DFT results

BaSbAsO₆ in P312; SevenNet-l3i5+D3(BJ) (machine-learned potential); GH: 46.48 GPa; Hill-averaged Young's modulus: 120.3 GPa; C11: 210.1 GPa; C12: 93.14 GPa; C13: 49.93 GPa; C33: 121.1 GPa
Ru₂AlNi in Pmm2; MACE-MPA-0 (machine-learned potential); incompressibility: 190 GPa
LaPdCuZn in R3m; mBEEF (remark: doubtful: it includes the strain energy of another functional's geometry); ΔHf: -0.55 eV per atom
Sc₂CAs in P6₃/mmc; SevenNet-l3i5 (machine-learned potential); ΔHf: -0.94 eV per atom
Al₃NPAs in Imm2, under biaxial strain of -1% in the (001) plane; PET-OMat-S (machine-learned potential); average volume per atom: 17.3 Å³/atom
Au₃Zn₂Al in Cmmm, P = 5 GPa; DFT-r2SCAN; average DOS within approximately ±0.2 eV of the Fermi level: 0.199 states/eV per atom
Ga₂NAs in P3m1, under biaxial strain of -0.5% in the (0001) plane; DFT-r2SCAN; lattice parameter a: 3.566 Å; c-axis length: 6.014 Å; D_calc: 5.725 g/cm^3; average nearest-neighbor distance: 2.089 Å; shortest center-to-vertex distance in the As coordination polyhedron: 2.330 Å; maximum first-shell As–neighbour separation r_max: 2.452 Å
ordered Mg₀.₅Cd₀.₅O in I4̄2d, P = 12 GPa; MS-PBEl; average volume per atom: 12.1 Å³/atom
WTiS₂Se₂ in P6̄m2; r2SCAN+D3(BJ); ΔHf: -1.02 eV per atom
ordered In₀.₅Al₀.₅N in P3m1, under biaxial strain of -0.5% in the (112̄0) plane; PBEsol on HSE06 bands + spin-orbit coupling; spherically averaged electron mobility μn (300 K): 958.0 cm²/Vs; average electron mobility in the strained plane at 300 K: 955.2 cm²/Vs; out-of-plane component of the electron mobility μn under in-plane strain (300 K): 963.6 cm²/Vs; μp at 300 K (isotropic average): 43.60 cm²/Vs; mean mobility of holes parallel to the strained plane at 300 K: 45.33 cm²/Vs; hole mobility μ⊥ at 300 K (perpendicular to the strain plane): 40.15 cm²/Vs
IrCd₂ in Fm3̄m; DFT (LDA); C44: 24.46 GPa; Poisson's ratio from the Hill-averaged bulk and shear moduli: 0.409; longitudinal sound speed in the polycrystalline material: 3.702 km s⁻¹; S-wave velocity of the polycrystalline material: 1.455 km s⁻¹; θD from elastic constants: 181.4 K
NbWAl in Fmm2; DFT-PBEsol (remark: without LO-TO splitting); highest Γ-point phonon frequency: 342 cm⁻¹
CaNiPt₂Al₂ in Cmmm; MACE-MPA-0 (machine-learned potential); average volume per atom: 17.0 Å³/atom
LaRu₂Si₂N in I4/mmm, uniaxial strain ε = +1.5% along [110]; DFT-HSE06; average DOS within approximately ±0.2 eV of the Fermi level: 0.122 states/eV per atom; strain energy: 2.326 meV per atom; uniaxial stress (tension positive): 3.082 GPa
MgZrCu4 in F-43m; SevenNet-l3i5 (machine-learned potential); incompressibility: 121 GPa
Rh3In2S2 in R-3m; MS-B86bl (remark: doubtful: it includes the strain energy of another functional's geometry); ΔHf: -0.47 eV per atom
BaCuSnGe₂ in I4mm; HISS; calculated Eg: 0.00 eV
B2PAs in I-42d; DFT-r2SCAN; lattice parameter a: 4.659 Å; c-axis length: 9.305 Å; D_calc: 4.193 g/cm^3; average nearest-neighbor distance: 1.993 Å; shortest center-to-vertex distance in the B coordination polyhedron: 1.968 Å; maximum first-shell B–neighbour separation r_max: 2.067 Å
Li₂Ca₂SbBi in P6̄m2; PBE0; average volume per atom: 25.3 Å³/atom
MgVRu₂ in P4/mmm; PET-OMat-S (machine-learned potential); incompressibility: 156 GPa
TiTe in P6̄m2; DFT-r2SCAN; average DOS within approximately ±0.2 eV of the Fermi level: 0.306 states/eV per atom; average vF: 2.066 10⁵ m/s
HfWTi₂Si₄ in Pm; HISS+SOC; average DOS within approximately ±0.2 eV of the Fermi level: 0.346 states/eV per atom
Cs2TeBr4I2 in I4/mmm; DFT-r2SCAN; lattice parameter a: 8.105 Å; c-axis length: 11.22 Å; D_calc: 4.356 g/cm^3; average nearest-neighbor distance: 3.062 Å; avg. distance from Cs to its 12 NNs: 4.027 Å
CdSe in Pmmn; DFT-PBEsol (remark: without LO-TO splitting); highest Γ-point phonon frequency: 210 cm⁻¹